Simulation summary

Calculations on Tl3Ac2UTe6 (space group C2/m) with HSE06 yield a theoretical smallest direct band-gap energy Eg,dir of 1.77 eV.

Calculations on BaCuSnAs2 (space group C2/m) with r2SCAN+rVV10 yield a mean interband ε″ (800–2500 nm) of 12.

With r2SCAN+U, we obtain for Sr4FeMoO8 (space group C2/m) a shear modulus G of 69.3 GPa, a Young's modulus of 177 GPa, a Poisson's coefficient ν of 0.28, a density of 5.37 g/cc, a bulk modulus B of 133 GPa and a universal anisotropic index of 0.08.

With r2SCAN+rVV10, we obtain for C4H2KN5O6 (space group P21/c) a shear modulus G of 9.5 GPa, a Young's modulus of 25.0 GPa, a Poisson's coefficient ν of 0.31, a density of 2.11 g/cc, a bulk modulus B of 18.8 GPa and a universal anisotropic index of 3.0.